First-principles data

Crystal & System & Functional & Remark & Binding energy (positive if bound) relative to interstitial H 4.3 Å into the β-Ga2O3 (Fermi level at the VBM of β-Ga2O3) [eV] \\
\hline
N on O's site with added H near the interface of amorphous Al2O3 on β-Ga2O3(-201) & 1.1 Å inside β-phase Ga$_2$O$_3$ from interface #1 & HSE06 & one site in one model; the passivant doesn't stay bonded at the defect; includes a wider rearrangement of the stack; not checked against measurements & 0.62 \\